[PBE] GaIn₂O₆Sc [R3]: frequency of the lowest Γ-point optical mode (negative values denote imaginary frequencies) = 131.1 cm-1
[PBE] Ag₂Al₃La [P6/mmm]: frequency of the lowest Γ-point optical mode (negative values denote imaginary frequencies) = 84.58 cm-1